Simulation summary

Compound, Method, Remark, Result
Zr adatom on Ir(111), RPBE, the same calculation in r2SCAN+rVV10 missed its lab check on metal adatoms, atomic adsorption energy with respect to the isolated atom (negative means binding) -7.131 eV
I transfer from adsorbed SiIN(C(CH₃)(NCH(CH₃)₂))(CH(CH₃)₂) to the Co/Si-terminated CoSi₂(110) surface (forming SiN(C(CH₃)(NCH(CH₃)₂))(CH(CH₃)₂)* and I*), harmonic transition-state theory on rev-vdW-DF2, "this method missed its lab check on barriers; the barrier may be too low, as DFT didn't follow the whole path", "log10 kf(200 °C) in s⁻¹ 10.5; log10 kf(300 °C) in s⁻¹ 10.9; log10 kf(400 °C) in s⁻¹ 11.2; log10 of the reverse rate coefficient in s⁻¹ per surface site at 300 °C, for unit coverages of the reacting species 2.2"